Simulation summary

Task: estimate the r2SCAN on HSE06 geometries result for the (Se(Si) + Ge(Si)) complex in diamond cubic Si (charge +1, spin 1/2, about C3v symmetry, nucleus: Se with 3 Si at 2.49 to 2.51 Å and 1 Ge at 2.66 Å, part of the defect, 2.66 Å from the atom with the most spin) (remark: probably depends on the cell's size).
Answer: site spin magnetisation (Voronoi-cell integration) 0.020 electrons

Task: estimate the r2SCAN on HSE06 geometries result for the point defect Ir(Zr) in monoclinic ZrO2 (space group P2_1/c) (charge +2, spin 3/2, about C1 symmetry, nucleus: Zr with 7 O at 2.03 to 2.42 Å, 3.4 Å from the atom with the most spin).
Answer: site spin magnetisation (Voronoi-cell integration) 0.005 electrons

Q: What does DD-PBE0 on HSE06 geometries give for a pair made of vanadium substituting for Si and F substituting for C in 4H-SiC (4H polytype, charge +1, spin 3/2, on the hexagonal site of C and the quasi-cubic site of Si, about C1 symmetry, nucleus: V with 3 C at 2.00 to 2.04 Å and 1 F at 2.05 Å, part of the defect and with the most spin) (remark: this charge is never the stable one; a state with opposed spins is lower; the ground state is unsure)?
A: The site spin magnetisation (Voronoi-cell integration) is 1.970 electrons.

Q: What does r2SCAN on HSE06 geometries give for the (Y(Hf) + C(O)) complex in HfO2 (space group Pca2_1) (charge 0, spin 1/2, on the O site with 4 Hf at a mean 2.18 Å, about C1 symmetry, nucleus: C with 1 O at 1.44 Å, 3 Hf at 2.21 to 2.38 Å and 1 Y at 2.59 Å, part of the defect and with the most spin) (remark: the electron may be partly the host's own)?
A: The site spin magnetisation (Voronoi-cell integration) is 0.657 electrons.